transition-state theory on optB88-vdW//r2SCAN+rVV10 (no better than guessing on published processes) run on bare Cu(111) vs. monoclinic ZrO2(-111) hydroxylated to 4.5 nm⁻² bridging OH, initial uptake of dichlorobis(cyclopentadienyl)hafnium with no inhibitor, precursor at 10 Pa (remark: r2SCAN+rVV10 missed its lab check on sticking probabilities; first steps on ideal surfaces, not a film's selectivity; the limits are for a further step that takes 1 s or no time; this approach missed its lab check on selectivity; uptake on Cu(111) may be too high) finished: lower bound on log10 of the ratio of uptake rates, Cu(111) to ZrO2, at 150 °C = -9.2, lower bound on log10 of the ratio of uptake rates, Cu(111) to ZrO2, at 250 °C = -10.7, lower bound on log10 of the ratio of uptake rates, Cu(111) to ZrO2, at 350 °C = -9.9, upper limit of the common logarithm of the uptake rate on Cu(111) divided by that on ZrO2, 150 °C = -2.0, upper limit of the common logarithm of the uptake rate on Cu(111) divided by that on ZrO2, 250 °C = -1.3, upper limit of the common logarithm of the uptake rate on Cu(111) divided by that on ZrO2, 350 °C = -0.4